According to r2SCAN meta-GGA, La on In's site in InAl3As4 (P-43m) (an ordered alloy) has a distance between La and its nearest neighbor As in the +1 charge state of 2.83 Å, a La displacement from the ideal lattice site, charge state +1 of 0.37 Å, a distance between La and its nearest neighbor As in the 0 charge state of 2.85 Å and a La displacement from the ideal lattice site, charge state 0 of 0.07 Å.